First-principles data

When the initial uptake of Mo(CO)6 with no inhibitor on bare Mo(110) versus α-cristobalite SiO2(101) with 4.9 Si-H per nm² (precursor pressure at the surface 10 Pa) is calculated with transition-state theory on r²SCAN+rVV10 (no better than guessing on published processes) (remark: this method missed its lab check on sticking probabilities; first steps on ideal surfaces, not a film's selectivity; this approach missed its lab check on selectivity; uptake on H-terminated cristobalite may be too low; uptake on Mo(110) may be too high), the log10 of the uptake rate on Mo(110) over that on H-terminated cristobalite (150 °C) is 18.2, the log10 of the uptake rate on Mo(110) over that on H-terminated cristobalite (250 °C) is 15.4 and the log10 of the uptake rate on Mo(110) over that on H-terminated cristobalite (350 °C) is 13.4.